{"formula": "C2H18CdN2O12S2", "sg": "P-1", "xc": "HSE06+D3(BJ)", "calculated minimum vertical band gap [eV]": 6.577}
{"formula": "HgF", "sg": "I4/mmm", "xc": "evGW0@PBEsol", "calculated minimum vertical band gap [eV]": 4.229}